Computed values

According to r²SCAN, L10 NiCu (space group P4/mmm) (at 300 K) has a median free path (heat carriers) of 12 nm, a median speed (heat carriers) of 2.7 km/s and a median lifetime (heat carriers) of 3.8 ps.